First-principles data

[DD-PBE0 on HSE06 geometries] cubic Y₂O₃ [#206], substitutional Hf on the Y site next to substitutional F on the O site, charge -1, spin 1/2, on the Y site with 6 O at a mean 2.28 Å, about C1 symmetry, nucleus: Y with 6 O at 2.23 to 2.36 Å, 3.76 Å from the atom with the most spin (remark: hardly checked against measurements for such a metal; the orbital term is left out, and may be large; the isotropic part lacks core polarization): A_iso(⁸⁹Y) = -17.9 MHz, anisotropic ⁸⁹Y hyperfine parameter b (A∥ = a + 2b) = -2.53 MHz